{"formula": "CH3O on Co/Si-terminated CoSi2(110)", "xc": "rev-vdW-DF2", "shortest adsorbate-to-substrate O–Si bond distance [Å]": 1.84, "d(C–H) in the adsorbate [Å]": 1.10, "d(C–O) in the adsorbate [Å]": 1.45}
{"formula": "diamond cubic silicon", "sg": "Fd-3m", "case": "point defect F_{Si}, charge-neutral, 1 unpaired spin, F relaxed off-center to an interstitial-like position next to a vacancy, 1 × 10²⁰ defects per cm³", "xc": "HSE06 (partly with r2SCAN force constants) + T-matrix and Boltzmann transport", "remark": "the same calculation in r2SCAN missed its lab check; leaves out scattering by the defect's spin or reorientation; rough, as its spin state depends on the k-points; rough, as an atom is too loosely held to be harmonic", "average phonon-defect scattering rate at 1 THz due to force-constant changes only [ns⁻¹]": 0.96, "average phonon-defect scattering rate at 1.5 THz due to force-constant changes only [ns⁻¹]": 12, "average phonon-defect scattering rate at 2 THz due to force-constant changes only [ns⁻¹]": 460, "average phonon-defect scattering rate at 3 THz due to force-constant changes only [ns⁻¹]": 94, "average phonon-defect scattering rate at 4 THz due to force-constant changes only [ns⁻¹]": 150, "average phonon-defect scattering rate at 6 THz due to force-constant changes only [ns⁻¹]": 170}
{"formula": "bare Ru(0001)", "case": "reaction HfCp(NMe2)3 → C11H22HfN3* + H* (by C-H scission; HfCp(NMe2)3 = (cyclopentadienyl)tris(dimethylamido)hafnium) at a full inhibitor layer of benzotriazole (bound by benzotriazole → C6H5N3*; 1.9 per nm²), less one molecule per cell,, 1.57 nm² cell, gas at 10 Pa", "xc": "transition-state theory on rev-vdW-DF2//r2SCAN+rVV10", "remark": "not checked against measurements; a spectator ligand has slipped on or left its metal; assumes that the H is carried off; with estimated vibrations", "log₁₀ of the net reaction rate per surface site (s⁻¹) at 150 °C, side reactions ignored": 3.5, "log₁₀ of the net reaction rate per surface site (s⁻¹) at 250 °C, side reactions ignored": 1.6, "log₁₀ of the net reaction rate per surface site (s⁻¹) at 350 °C, side reactions ignored": 0.2}
{"formula": "monoclinic HfO2(-111) with hydroxyl coverages of 2.3 OH/nm² (terminal) and 2.3 OH/nm² (bridging)", "case": "reaction O-MoO2Cl* + H2O → O-MoO2(OH)* + HCl (co-reactant's ligand exchange; following O-H* + MoO2Cl2 → O-MoO2Cl* + HCl; the grafted Mo is bonded to two O of the surface), A = 1.31 nm² per surface cell", "xc": "transition-state theory on ωB97M-V//r2SCAN+rVV10", "remark": "r2SCAN+rVV10 missed its lab check on barriers; a higher saddle may lie on the way; the barrier may be largely the molecule's release from another site", "log rate (base 10, s⁻¹ per free site) with the gas at 1 Torr as the initial state, at 400 °C": -0.6, "log10 of the rate coefficient in s⁻¹ for crossing the barrier out of the adsorbed state at 100 °C": -10.0, "log10 of the rate coefficient in s⁻¹ for crossing the barrier out of the adsorbed state at 200 °C": -5.0, "log10 of the rate coefficient in s⁻¹ for crossing the barrier out of the adsorbed state at 300 °C": -1.8, "log10 of the rate coefficient in s⁻¹ for crossing the barrier out of the adsorbed state at 400 °C": 0.5}
{"formula": "amorphous In-Ga oxide (In:Ga = 1:1)", "case": "O atom (bonded to 3 In and 1 Ga; 3.22 Å from the defect) at an O vacancy (charge 0; the missing O was bonded to 3 In; nearest metals In at 1.7 Å, In at 1.9 Å, In at 2.6 Å, Ga at 3.4 Å and Ga at 3.5 Å)", "xc": "r²SCAN", "remark": "such values missed their lab check; a learned potential made the glass", "¹⁷O quadrupolar coupling constant C_Q [MHz]": 0.99, "electric field gradient asymmetry parameter": 0.87}
{"formula": "gaseous CH3CH2NCH2", "xc": "ωB97M-V//ωB97X-D3(BJ)", "remark": "not checked against measurements", "adiabatic IP [eV]": 8.84}
{"formula": "amorphous InGaO_x (In/Ga = 1/5)", "case": "In atom (neighbours O at 2.07, 2.07, 2.12, 2.13 and 2.37 Å; nearest metal Ga at 3.06 Å), sample 1, generated by quenching, no defect introduced", "xc": "HSE06 ΔSCF on r2SCAN geometries", "remark": "not checked against measurements; a learned potential made the glass", "EB(In 3d) − ⟨EB(In 3d, defect-free film)⟩ [eV]": 0.29}
{"formula": "aluminum nitride", "sg": "P6_3mc", "case": "wurtzite-type, uniaxial tensile stress ∥ [0001] added to a fixed isotropic tension of 2 GPa, cell otherwise relaxed, stress and strain taken from the prestressed state", "xc": "r²SCAN", "enthalpy change ΔH at a tensile strain of 1% [meV/atom]": 1.1, "enthalpy change ΔH at a tensile strain of 2.5% [meV/atom]": 7.1, "enthalpy change ΔH at a tensile strain of 5% [meV/atom]": 28.7, "enthalpy change ΔH at a tensile strain of 7.5% [meV/atom]": 64.1, "enthalpy change ΔH at a tensile strain of 10% [meV/atom]": 111.7, "enthalpy change ΔH at a tensile strain of 12.5% [meV/atom]": 169.0}